Computed values

compound	symmetry	theory	result
KLaTiO4	P4/nmm	GGA-PBEsol	ΔEf -3.11 eV/atom
InAlO3	Pm-3m, #221	GGA-PBE	Voigt-Reuss-Hill Poisson ratio ν_VRH 0.302; isotropic aggregate VP 6.814 km/s; transverse wave speed cT in a polycrystalline solid 3.627 km/s; Debye temperature from elastic constants 555.1 K